Calculated properties

## Ag-decorated Σ9 (221)[1-10] symmetric tilt grain boundary in fcc Cu, with 1.3 solute atoms per square nanometre
r2SCAN meta-GGA results
remark: this method missed its lab check
segregation energy from its most stable site in bulk Cu (negative if bound) (most stable site): -0.24 eV

## hydrogen at an interstitial site near the junction of monoclinic-phase HfO2(001) and amorphous SiO2, 0.6 Å into the monoclinic HfO2 from interface 2, bonded to 1 O at charge +2, bonded to 1 Hf + 1 Si at charge -1
r2SCAN meta-GGA results
remark: one site in one model; a lower state of another sort isn't counted; the H stays a proton, with its electrons on the stack's own atoms; its depth differs with its charge; the same calculation in HSE06 missed its lab check
effective correlation energy U (charge +1): 5.17 eV
effective correlation energy U (charge 0): -1.76 eV

## gas-phase dissociation SnMe3(OAc) → SnMe2(OAc) + CH3
PBE0-D3(BJ)//ωB97X-D3(BJ) results
remark: not checked against measurements
bond dissociation energy at 0 K: 2.88 eV

## gas-phase reaction In(NEtMe)3 + H2S → In(NEtMe)2(SH) + HNEtMe
CCSD(T)//PBE0-D3(BJ) results
remark: not checked against measurements
reaction enthalpy at 298 K: -81.8 kJ/mol

## gas-phase dissociative ionization e⁻ + GeCl3(NMe2) → GeCl3⁺ + NMe2 + 2 e⁻
B2GP-PLYP-D3(BJ)//ωB97X-D3(BJ) results
remark: not checked against measurements
thermochemical threshold energy at 0 K: 11.61 eV

## α-cristobalite SiO2(101) slab with single (Q3) silanols at a coverage of 4.9 nm⁻², Sn atom (in C4H13N2OSn; bonded to O and 2 N, and to O of the surface) of the adsorbed product of the step O-Sn(NMe2)3* + H2O → O-Sn(NMe2)2(OH)* + HNMe2 (earlier: Sn(NMe2)4 binds at O-H and loses NMe2 as HNMe2), coverage = 0.61/nm2
PBEsol ΔSCF on r²SCAN+rVV10 geometries results
remark: its lab check passed, but had no case like this; its calibration, in a metal, may not carry over; the product may have lower forms
core-level Sn 3d5/2 binding energy (from the vacuum level of the adsorbate-free surface, calibrated to one measured line): 492.60 eV

## pyridine adsorbed on bare NiAl(110), coverage 1.08 × 10¹⁴ cm⁻², molecular state
vdW-DF2 results
remark: the same calculation in r2SCAN+rVV10 missed its lab check
adsorption energy (negative if bound): -0.79 eV

## Si4O5N2/Si(001), Si atom (bonded to 2 O at 1.62 to 1.66 Å and 2 Si at 2.43 to 2.48 Å; 4.4 Å from the defect's centre; 0.5 Å into the Si from the interface) at interstitial H (charge +1; 0.9 Å into the Si from the interface) in a stack
HSE06 ΔSCF results
remark: atoms' shifts narrowly missed their lab check; one small model of the interface; the frozen core made Si's shifts 12% too large in test molecules
core-level Si 2p binding-energy shift (relative to the same atom without the defect): 0.28 eV

## the gas-phase dissociation Sb(SiH3)2 → Sb(SiH3) + SiH3
B2GP-PLYP-D3(BJ)//ωB97X-D3(BJ) results
remark: not checked against measurements
bond dissociation energy at 0 K: 2.36 eV

## gas-phase reaction GaMe2(OiPr) + NH3 → GaMe2(NH2) + iPrOH
transition-state theory on r²SCAN-D4//PBE0-D3(BJ) results
remark: not checked against measurements; the saddle lies below the separated products; the reactants first form a complex; the barrier from the reactants' complex may be much higher
log10 of the rate per molecule in s⁻¹ under 100 Pa of the co-reactant (200 °C): 4.5
log10 of the rate per molecule in s⁻¹ under 100 Pa of the co-reactant (300 °C): 4.1
log10 of the rate per molecule in s⁻¹ under 100 Pa of the co-reactant (400 °C): 3.8

## gas-phase ligand exchange Pt(MeCp)(CH3)3 + AlH(CH3)2 → PtH(MeCp)(CH3)2 + Al(CH3)3
PBE0-D3(BJ)//ωB97X-D3(BJ) results
remark: not checked against measurements
transition-state enthalpy at 298 K (relative to the separated reactants, singlet path, step 1 of 2): 23.6 kJ/mol

## monolayer ZrSe2 on a polar monolayer of α-In2Se3-type In2S3, 1×1 on 1×1 cells, the polar layer strained to fit, the polar layer's dipole away from ZrSe2, which lies on its sixfold side
rev-vdW-DF2 results
remark: not checked against measurements; rough, as the gap is nearly or fully closed
valence band offset (ZrSe2's edge minus the polar layer's): 1.192 eV
valence band edge of ZrSe2 relative to the vacuum below the polar layer: -4.401 eV
conduction band offset (ZrSe2's edge minus the polar layer's): 0.303 eV
conduction band edge of ZrSe2 relative to the vacuum below the polar layer: -4.015 eV

## the reaction CH2CCH2* → CH2CCH* + H* on Al/Rh-terminated RhAl(110)
optB88-vdW//rev-vdW-DF2 results
remark: not checked against measurements
reaction energy (each species adsorbed separately): -0.14 eV

## amorphous In-Ga-Zn oxide (In:Ga:Zn = 1:4:1), Ga atom (bonded to 4 O; 3.93 Å from the defect) at an O vacancy (charge 0; the missing O was bonded to 3 Ga; nearest metals Ga at 1.4 Å, Ga at 1.6 Å, Ga at 2.1 Å, Ga at 2.8 Å and Ga at 3.4 Å)
LAK on r²SCAN geometries results
remark: such values missed their lab check; a learned potential made the glass
quadrupole coupling C_Q of ⁷¹Ga: 16.8 MHz

## ordered Ge0.25Si0.75 (P-4m2), manganese in an interstitial position (Mn_i), ordered compound, μi set to the pure elements
r²SCAN with HSE06 band edges results
remark: a lower state may be missing; not checked against measurements
formation energy with Fermi level in mid gap: 1.49 eV
most stable charge with Fermi level in mid gap: 1 e

## diamond (carbon), oxygen in an interstitial position (O_i), charge 0, atom: C with 4 C at 1.46 to 1.55 Å, 3.2 Å from the defect
HSE06 ΔSCF on r²SCAN geometries results
remark: such values missed their lab check
core-level C 1s binding-energy shift (relative to the perfect crystal): -0.27 eV

## a-InGaZnO4 with OH coverage of 6.9 nm⁻², surface Ga atom (bonded to H and 3 O; 1.0 Å below the adsorbate-free surface's top heavy atom) beside reacted SiH(NMe2)3 (split into C6H18N3Si (on O) and H (on Ga)), coverage = 0.86/nm2
r²SCAN+rVV10 results
remark: one small patch, and a learned potential made the glass; the surface is metastable, as it has a lower form; other products may be lower
bond length Ga-H: 1.55 Å
shortest bond length Ga-O: 1.84 Å
longest bond length Ga-O: 1.93 Å

## amorphous HfO2 with 6.7×10¹⁴ OH/cm², reaction O-H* + Ru(tmm)(CO)3 → O-Ru(CO)3(tmm·H)* (Ru(tmm)(CO)3 = tricarbonyl(trimethylenemethane)ruthenium) at a full inhibitor layer of butylphosphonic acid (bound by BuPO3H2 + OH* → PC4H10O3* + H2O; 3.3 per nm²), less one molecule per cell,, supercell area 1.19 nm², p_gas = 10 Pa
transition-state theory on HSE06-D3(BJ)//r²SCAN+rVV10 results
remark: not checked against measurements; a product has no bond to the surface, and might desorb; from a constrained structure, not a true saddle; one patch of a glass that a learned potential made; the true top may be higher; with estimated vibrations
log10 of the reverse rate constant in s⁻¹ (250 °C): 5.1

## CaF2(111), reaction Ca* + 2 F* + Al(CH3)3(g) → Ca vacancy + CaF(CH3)(g) + AlF(CH3)2(g) at a top Ca atom (originally bonded to 7 F), 1.52 nm² cell
ωB97M-V//r²SCAN+rVV10 results
remark: r2SCAN+rVV10 missed its lab check on which materials etch
overall reaction energy per atom removed: 7.20 eV

## initially clean (100) surface of MgO after 5.7 O per nm² have each been replaced by 2 Br, removal of one surface atom as MgBr2(g), surface unit cell of 1.41 nm²
rev-vdW-DF2//r²SCAN+rVV10 results
remark: not checked against measurements; a rebuilt layer, which a real surface needn't reach; an upper bound
removal energy (at the easiest site found, with any ligands taken from the surface): 2.21 eV

## indium-doped AlN, hexagonal BN-like polymorph with planarity enforced, 33.3% cation-site doping, pinned to the wurtzite polymorph's (0001) surface mesh, biaxial in-plane strain of 0%, cation disorder from a single Al32In16N48 SQS
HSE06 on r²SCAN+rVV10 geometries results
remark: not checked against measurements
highest filled level relative to the wurtzite film's (aligned at the anions): 0.55 eV
lowest empty level relative to the wurtzite film's (aligned at the anions): 0.33 eV

## Hf0.5Zr0.5O2:(Al,Ta) in the polar Pca2₁ phase, on 6.25% and 6.25% of cation sites respectively, no applied stress, random alloy modelled by one Hf14Zr14Al2Ta2O64 SQS, single-domain, axis convention: 1 the longest axis, 3 parallel to P on the fluorite-referenced branch
r2SCAN meta-GGA results
remark: not checked against measurements
piezoelectric constant e33: -1.69 C/m²
piezoelectric constant e31: -2.86 C/m²
piezoelectric constant e32: -1.87 C/m²
piezoelectric constant e15: -0.52 C/m²
piezoelectric constant e24: 0.75 C/m²

## zinc-blende GaP (F-43m), Cl on P's site
HSE06 hybrid DFT results
transition level above valence band (+2/0): 1.54 eV
transition level below conduction band (+2/0): 0.72 eV

## hydrogenated amorphous silicon carbide (SiC:H) with 42% H (modelled as Si40C44H60), reaction Si-H + H2 → Si-H + H2 of one molecule with one Si-H bond, mean over 3 typical bonds
PBE0-D3(BJ) on r²SCAN+rVV10 geometries results
remark: barely checked against measurements; the glass is a bond-switching model; probably about 0.2 eV too low, to judge by coupled cluster on molecules
transition-state energy (relative to the free gas and the empty glass): 2.64 eV
activation barrier (from the molecule's lowest state beside the bond): 2.56 eV

## Cu(acac)2 on hydroxylated α-Al2O3(0001) (15.3 bridging OH/nm²), coverage 0.73 × 10¹⁴ cm⁻², molecular state
RPBE-D3//r²SCAN+rVV10 results
remark: not checked against measurements
adsorption energy (negative if bound): -1.93 eV

## the aqueous cleavage of the In-O bond of [In(OH)3-OSi(OH)3]⁻ (a cluster model of a silicate of In) by H2O2 (keeping its O-O bond), 3 further explicit waters, etchant at 1 mol/L, a path on which the metal first binds the new group
LC-ωPBE-D3(BJ)/SMD//B3LYP-D4 results
remark: this method missed its lab check; the change with temperature is unreliable; the metal has fewer neighbors than in many solids, so may react far more easily than its film; the metal may hold too few waters; ωB97M-V's barriers on metals are below measured ones; forms with a further bridge, which can be much lower, were left out
log10 of the Eyring rate per bond in s⁻¹ (80 °C, 1 mol/L of etchant): 6.0

## rocksalt titanium carbide, DFT-r2SCAN optimised crystal structure
LAK + Boltzmann transport with a constant mean free path results
remark: the same calculation in r2SCAN missed its lab check; the mean Hall coefficient's sign depends on the scattering that is assumed
ordinary weak-field Hall coefficient at 295 K (negative if electron-like): -3.81 ×10⁻¹⁰ m³/C

## gas-phase Mo(NH2)3 fragmentation yielding Mo(NH2)2 and NH2
CCSD(T)//ωB97X-D3(BJ) results
remark: not checked against measurements
bond dissociation energy at 0 K: 3.58 eV

## rutile TiO2, (001) film clamped to the lattice of WO2, space group I-4
r²SCAN+rVV10 results
remark: not checked against measurements
mean bond length of Ti: 1.919 Å
shortest bond of Ti: 1.831 Å
effective coordination number of Ti: 4.8
largest displacement of Ti from its ideal site: 0.27 Å
largest displacement of O from its ideal site: 0.10 Å

## diamond cubic silicon, diffusion of interstitial oxygen, path: the lowest for long-range travel, charge 0
DD-r²SCAN results
remark: the same calculation in r2SCAN missed its lab check
lowest principal value of the saddle's elastic dipole less the ground state's orientation average (positive if it expands the crystal): -7.6 eV
middle principal value of the saddle's elastic dipole less the ground state's orientation average (positive if it expands the crystal): -4.0 eV
highest principal value of the saddle's elastic dipole less the ground state's orientation average (positive if it expands the crystal): -1.3 eV

## rutile GeO2 (P42/mnm), Y on Ge's site, charge -1, no free-carrier scattering, 1e20 defects/cm³
HSE06 (partly with r²SCAN force constants) + T-matrix and Boltzmann transport results
remark: the same calculation in r2SCAN missed its lab check on dopants that give free carriers; the defect's scattering is probably a little low
mean phonon-defect scattering rate from the force-constant change alone (1.5 THz): 3.8 ns⁻¹
mean phonon-defect scattering rate from the force-constant change alone (2 THz): 28 ns⁻¹
mean phonon-defect scattering rate from the force-constant change alone (3 THz): 12 ns⁻¹
mean phonon-defect scattering rate from the force-constant change alone (4 THz): 76 ns⁻¹
mean phonon-defect scattering rate from the force-constant change alone (6 THz): 100 ns⁻¹
mean phonon-defect scattering rate from the force-constant change alone (8 THz): 130 ns⁻¹

## CH3NHC* on Si-terminated CoSi2(111)
RPBE//rev-vdW-DF2 results
remark: the same calculation in rev-vdW-DF2 missed its lab check
formation energy (against CH4(g), NH3(g) and H2(g)): 3.15 eV